r²SCAN+rVV10 run on vacuum-separated ZrO2 (101) slab containing 8 cation planes and constructed from the non-centrosymmetric orthorhombic structure (space group Pca2_1), polar axis c, with 1 HF taken up on each face per 37 Å² cell (remark: not checked against measurements; it may have no barrier to the lower form; only metastable) finished: spacing between cation layers 1 and 2 (counted from the polarization's positive face) = 1.524 Å, spacing between cation layers 2 and 3 (counted from the polarization's positive face) = 1.964 Å, spacing between cation layers 3 and 4 (counted from the polarization's positive face) = 1.801 Å, spacing between cation layers 4 and 5 (counted from the polarization's positive face) = 1.860 Å, spacing between cation layers 5 and 6 (counted from the polarization's positive face) = 1.836 Å, spacing between cation layers 6 and 7 (counted from the polarization's positive face) = 1.940 Å
r²SCAN+rVV10 run on freestanding Ga2O3 membrane with (010) faces and 10 cation layers, taken from the β polymorph (C2/m), indexed on a 12.2 × 3.0 × 5.8 Å cell, with 3 × (O added as a peroxide) on each face per 69 Å² cell (remark: not checked against measurements) finished: spacing between cation layers 1 and 2 (counted from the surface, mean of both faces) = 1.572 Å, spacing between cation layers 2 and 3 (counted from the surface, mean of both faces) = 1.514 Å, spacing between cation layers 3 and 4 (counted from the surface, mean of both faces) = 1.534 Å, spacing between cation layers 4 and 5 (counted from the surface, mean of both faces) = 1.520 Å, spacing between cation layers 5 and 6 (counted from the surface, mean of both faces) = 1.522 Å
r²SCAN+rVV10 run on free-standing (101) slab of tetragonal (P42/nmc) Hf0.5Zr0.5O2 with 2 cation layers, indexed on a 3.6 × 3.6 × 5.2 Å cell, Hf and Zr in alternate planes, with 4 × (O replaced by 2 F) on each face per 45 Å² cell (remark: not checked against measurements; the film left that phase as it relaxed, and what it became depends on the search) finished: spacing between cation layers 1 and 2 (counted from the face with the higher vacuum level) = 3.713 Å